Simulation summary

Crystal & Symmetry & Functional & Remark & Formation enthalpy [eV per atom] \\
\hline
AgSbS & Pnma, #62 & optB88-vdW & doubtful: it includes the strain energy of another functional's geometry & -0.13 \\
TiRuIrSn & I4̄m2, #119 & LDA & - & -0.55 \\